Calculated properties

Ag substituting for Pd in CaPd2Zn2 (P4/mbm) (1 in 12) was studied in DFT-PBEsol, where its energy of substitution equals 1.1 eV. W substituting for Ti (site 1 of 2) in hexagonal BaTiO3 (P63/mmc) (1 in 6) was studied in hybrid DFT (HSE06) (remark: doubtful: it includes the strain energy of another functional's geometry), where its energy of substitution equals 4.7 eV.